| Crystal | Space group | Theory | Cell volume per atom [Å³/atom] |
|---|---|---|---|
| AuCsTeS2 | C2/m | r2SCAN+rVV10 | 30.9 |